Simulation summary

Formula  System  Method  Remark  Ga 1s BE shift (initial state only) vs. mean Ga BE of the defect-free film [eV]
low-density amorphous structure of InGaZnO4 at 5.53 grams per cubic centimetre  Ga atom (neighbours O at 1.82, 1.83, 1.83 and 1.86 Å; nearest metal Zn at 3.08 Å), non-defective cell, melt-quench realization 3  r²SCAN  not checked against measurements; a learned potential made the glass  -0.36